First-principles data

- ilmenite-type SnZnO3(0001), 4.8 Å film: GGA-PBE average nearest-neighbor distance 1.953 Å, z_max − z_min of the slab's atomic positions 2.858 Å, minimum atomic pair distance r_min 1.919 Å
- KInSn in F-43m, neutral Sn vacancy, 24-atom cell: PBE+D3 DOS near EF (about ±0.4 eV) 0.276 states/eV per atom
- Zn5S3Se2(11-20) in R3m, 5.8 Å film: GGA-PBEsol electron affinity (EA) 3.55 eV
- AlNi6Si in P4/mmm: GGA-PBEsol (remark: doubtful) DOS near EF (about ±0.4 eV) 0.704 states/eV per atom
- BiLa4Sb(100) in I4mm, 7.0 Å film: GGA-PBE surface formation energy 0.77 J/m^2
- altaite (PbTe), (001) surface, 9.7 Å film: HSE E_vac − E_VBM 4.73 eV; vs experiment: PbTe (Fm-3m): ionisation energy 5 eV (photoemission threshold)
- SnSi3O8 in Cmmm, neutral O interstitial, 24-atom cell: r²SCAN largest host-atom relaxation distance 0.697 Å
- InAlLi2Te4 in I-4: r²SCAN V/N 31.8 Å³ per atom
- Mo3WS6Se2 in Pmm2, substitutional Bi on the Se site, 1 in 4: r²SCAN+D3(BJ) computed largest energy gap near the Fermi level 0.562 eV, computed energy of the lowest unoccupied state relative to the highest occupied state 0.000 eV
- CsCl-type TiCo(110), 12.7 Å film: GGA-PBE computed band gap Eg 0.00 eV; vs experiment: bulk TiCo (Pm-3m): band gap 0 eV (a metal, no gap)
- Na4KCs3Se4 in P-43m: PET-OMAD-S (machine-learned potential) V/N 36.9 Å³ per atom
- Ge(001), 11.5 Å film, hydrogen-capped: HSE computed band gap Eg 1.52 eV